{"compound": "intermediate in the aqueous oxidation of the Si-Ge bond of SiH3-GeH3 (a cluster model of SiGe) by H2O2 with NH3", "system": "3 further explicit waters, etchant at 1 mol/L, its parts already together, multistep oxidation; at this point: adduct", "method": "B3LYP-D4/C-PCM", "d(Si–Ge) for the bond to the leaving group [Å]": 2.418, "new-bond length d(Si–O) [Å]": 1.958, "bond angle between the newly attached and departing groups [degrees]": 84}
{"compound": "the second intermediate in the aqueous cleavage of the Si-Ge bond of SiH(OH)2-GeH3 (a cluster model of SiGe) by F⁻ with NH4⁺", "system": "3 further explicit waters, etchant at 1 mol/L, its parts already together, associative path; at this point: with the bond broken and a new group on the center", "method": "B3LYP-D4/C-PCM", "d(Si–Ge) for the bond to the leaving group [Å]": 4.181, "new-bond length d(Si–F) [Å]": 1.619, "bond angle between the newly attached and departing groups [degrees]": 149}